DFT results

r²SCAN + Landauer transport predicts that Si at the (11-23)[1-100] symmetric tilt grain boundary in hcp Ru (substituting for Ru, 1.21 solute atoms per nm²) (remark: this method missed its lab check on pure metals' clean boundaries; may not be converged) has an excess specific resistance relative to the clean boundary of 0.021 fΩ m², a resistance-area product of 0.670 fΩ m², a R̄ of 53.9 % and an area-normalised Landauer conductance, G/A of 0.8038 ×10¹⁵ S/m².
HSE06 ΔSCF on r²SCAN+rVV10 geometries predicts that an N atom (bonded to H and 2 Si, and to Si of the surface) of intact adsorbed SiMe3(NHSiMe3) on SiO2 (amorphous, dried, strained and exposed Si, free OH: 1.4/nm²) (coverage 0.69 per nm²) (remark: not checked against measurements; one small patch, and a learned potential made the glass; the surface is metastable, as it has a lower form) has a core-level N 1s binding-energy shift (relative to N bonded to H and 2 Si in gaseous SiMe3(NHSiMe3)) of 2.29 eV.
DFT-LDA predicts that tetragonal (P42/nmc) HfO2 with Sc on 12.5% of the cation sites and compensating vacancies on 3.12% of the O sites (clamped to the polar phase's (001) plane at -2% biaxial strain, in its own lowest orientation, one quasi-random Hf28Sc4O62 cell) (remark: not checked against measurements) has a short lattice constant of the pseudocubic cell of 4.887 Å, an intermediate pseudocubic lattice parameter of 5.051 Å and a length of the longest pseudocubic cell edge of 5.089 Å.
DLPNO-CCSD(T)/CBS//B3LYP-D4 plus ωB97M-V/SMD solvation with no outer waters gives the binding of neutral C2H2O4 to [TaO(OH)3(H2O)2] in water yielding [Ta(C2O4)(OH)3(H2O)] and 2 H2O (ligand, in any protonation state: oxalate) (remark: not checked against measurements, and ωB97M-V/SMD's mean absolute error on binding constants is 8.1 log units) a common logarithm of the reaction equilibrium constant at 25 °C of 10.3.
r²SCAN+rVV10 predicts that wz-Al0.67Sc0.33N with a cation-site Ga concentration of 16.7% ((0001) film at -3% biaxial strain, one quasi-random Al24Sc16Ga8N48 cell) (remark: this method missed its lab check) has a square of the thickness-mode electromechanical coupling factor kt of 5.4 %.
HSE06 (relaxed in HSE06) gives a pair of hydrogen atoms in a single oxygen vacancy in a-InGaZnO4 at a low density of 4.75 g/cm³ (remark: a learned potential made the glass; not checked against measurements; a larger cell would probably lower r2SCAN's barrier at some sites) a SD across sites of the minimum activation barrier for one-step recombination of two metal-bound H into H2 (charge state 0) of 0.30 eV and a site-to-site standard deviation of the lowest single-hop barrier from two metal-bound H atoms to one metal-bound H and a hydroxyl group in charge state 0 of 0.43 eV.
transition-state theory with Eckart tunneling on ωB97M-V//ωB97X-D3(BJ) gives the gas-phase protolysis MoF6 + (CH3)3CNH2 → Mo((CH3)3CNH)F5 + HF (remark: this method missed its lab check on rates) a log10 of the high-pressure-limit rate constant (cm³ molecule⁻¹ s⁻¹) at 100 °C of -24.2, a log10 of the high-pressure-limit rate constant (cm³ molecule⁻¹ s⁻¹) at 200 °C of -22.3, a log10 of the high-pressure-limit rate constant (cm³ molecule⁻¹ s⁻¹) at 300 °C of -21.0 and a log10 of the high-pressure-limit rate constant (cm³ molecule⁻¹ s⁻¹) at 400 °C of -20.1.
HSE06 at r²SCAN's lattice predicts that a nitrogen substitutional on oxygen adjacent to an interstitial hydrogen atom in hexagonal lanthanum sesquioxide in P-3m1, No. 164 (charge 0, at a 6-fold site of O, C3v symmetry, local vibrational mode: the highest of 2, mainly a stretch of N-H) has a harmonic frequency ω of 3430 cm^-1.
optB88-vdW//r²SCAN+rVV10 predicts that Mo(CO)6 adsorbed on a full inhibitor layer of benzaldehyde (bound by benzaldehyde → C7H5O* + ½ H2; 2.0 per nm²) on W (110), bare (1.48 nm² cell) (remark: not checked against measurements) has an energy change on adsorption of the intact molecule (negative if bound) of -0.50 eV.
RPBE + transition-state theory with a kT/h prefactor gives a normal In-O bond near the amorphous SiO2/amorphous InGaZnO4 interface (model 2) (0.4 Å into the amorphous SiO2 from interface 1, total charge 0, reaction: among the atoms of In-O + HCl, a step that breaks In-O, In-O and In-O and forms In-O, In-O, In-Cl and Zn-O) (remark: one path at one site in one model; a more direct path may be much lower; an end point may not be fully relaxed; may include a change elsewhere in the stack; not checked against measurements) a log10 of the forward rate per second (at 125 °C) of 6.6, a log10 of the forward rate per second (at 400 °C) of 9.4, a log10 of the reverse rate per second (at 125 °C) of 4.8 and a log10 of the reverse rate per second (at 400 °C) of 8.4.
scalar-relativistic LDA gives the Rb + Sr system (two neutral atoms in free space) (lowest electronic state found, relative to the separate atoms) (remark: not checked against measurements) a V(r = 0.7 Å) of 700.6 eV, a V(r = 0.8 Å) of 443.5 eV, a V(r = 0.9 Å) of 294.0 eV, a V(r = 1 Å) of 199.5 eV, a V(r = 1.1 Å) of 138.2 eV and a V(r = 1.2 Å) of 97.07 eV.
ωB97M-V//r²SCAN+rVV10 gives the reaction O-H* + SiMe3Cl → O-SiMe3* + HCl (SiMe3Cl = chlorotrimethylsilane) on amorphous HfO2 with 6.7 OH per nm² (1.19 nm² cell) (remark: r2SCAN+rVV10 missed its lab check on barriers; a lower path may exist; one patch of a glass that a learned potential made) an activation barrier relative to the adsorbed state of 0.98 eV and a saddle-point energy relative to the isolated reactants of 0.03 eV.